First-principles data

Q: What does GW (G₀W₀@PBEsol) give for orthorhombic Ge₂SeTe (Pmn2₁) (+1.12% shear strain between [001] and [010])?
A: The computed VBM–CBM gap is 0.6 eV.